First-principles data

DFT-HSE06 gives CaY2Se3 (P-3m1) a computed bandgap energy of 0.00 eV. DFT-r2SCAN predicts that ScCoGa2 (Pnma) has a computed bandgap energy of 0.00 eV. DFT-r2SCAN gives CoIrAs6 (C2/m) a computed bandgap energy of 0.00 eV. GW (G0W0@r²SCAN) predicts that SrY2Si3O10 (P-1) has a computed bandgap energy of 8.02 eV. r²SCAN+U gives NiPtPoO6 (P4_2nm) a computed bandgap energy of 0.00 eV. DFT-r2SCAN gives RhTi2S4 (C2/m) a computed bandgap energy of 0.00 eV. DFT-HSE06 gives CsTi5Se8 (C2/m) a computed bandgap energy of 0.78 eV. r²SCAN+rVV10 gives RbEuSiS4 (P212121) a computed bandgap energy of 0.00 eV.